Computed values

Within ωB97X-D3(BJ), gaseous PdCl2(cod)⁻ (doublet, rearranged, anion of: dichloro(1,5-cyclooctadiene)palladium) is found to have a Pd partial atomic charge (Hirshfeld) of 0.49 e, a lowest Hirshfeld partial charge on any Cl atom of -0.62 e, a Hirshfeld charge of the most positive chlorine atom of -0.57 e, a Hirshfeld spin density on Pd of 0.78, a lowest spin population on an individual chlorine atom from Hirshfeld analysis of 0.06 and a maximum Hirshfeld atomic spin population for Cl of 0.07. gaseous Pd(NH2)(hfac)⁺ (doublet, cation of: amido(hexafluoroacetylacetonato)palladium) was studied in ωB97X-D3(BJ), where its Pd partial atomic charge (Hirshfeld) equals 0.84 e, its Hirshfeld partial charge on the amido ligand equals 0.22 e, its total Hirshfeld charge on the hfac ligand equals -0.06 e, its Hirshfeld spin density on Pd equals 0.16, its Hirshfeld spin population of the amido group equals 0.83 and its Hirshfeld spin population on the hexafluoroacetylacetonato ligand equals 0.01.